PBEsol gives Zr-site Al in the TiN(111)/o-phase Hf0.5Zr0.5O2/TiN(111) capacitor enriched in O by 5.6 atoms/nm² (o-phase Hf0.5Zr0.5O2, distance to outer electrode plane 3.1 Å (interface 2), site CN = 6 (O), 6.3×10¹³ cm⁻²) (remark: one site in one model; not checked against measurements) a formation energy at the electrode's Fermi level (against fcc Al and hcp Zr) of 0.89 eV. PBEsol predicts that O vacancy in amorphous ZrO2 stack with TiN(001) electrodes and 5.2 extra O per nm² (1.9 Å from the outermost electrode layer at interface 1, site with 1 Ti + 2 Zr nearest neighbours, areal density 8.6×10¹³ cm⁻²) (remark: one site in one model; only metastable here; includes a wider rearrangement of the stack; not checked against measurements) has a formation energy at the electrode's Fermi level (against O2 molecules) of 5.09 eV, a scavenging energy to move this site's O into the electrode (negative if favourable) (on an inner site of the electrode's N, which is pushed towards the interface or into it) of 4.67 eV, a scavenging energy to move this site's O into the electrode (negative if favourable) (in a vacancy of N that the electrode already has) of 0.70 eV and an energy to move this site's O to the nearer interface (negative if favourable) of 4.07 eV. HSE06 predicts that an oxygen vacancy in a stack of (010)-oriented monoclinic HfO2 between two TiN(001) electrodes (N = 9.4×10¹³ cm⁻², m-HfO2 site coordinated to 4 Hf, 6.9 Å from the electrode's outermost plane at interface 2) (remark: one site in one model; not checked against measurements) has a formation energy at the electrode's Fermi level (against O2 molecules) of 6.39 eV, a scavenging energy to move this site's O into the electrode (negative if favourable) (on an inner site of the electrode's N, which is pushed towards the interface or into it) of 6.76 eV, a scavenging energy to move this site's O into the electrode (negative if favourable) (in a vacancy of N that the electrode already has) of 2.38 eV and an energy to move this site's O to the nearer interface (negative if favourable) of 0.60 eV. r²SCAN predicts that interstitial fluorine in a monoclinic HfO2(010) stack between Pt(111) electrodes (1.9 Å from the outermost electrode layer at interface 1, areal density 9.4×10¹³ cm⁻²) (remark: one site in one model; not checked against measurements) has a formation energy at the electrode's Fermi level (against F2 molecules) of -3.42 eV.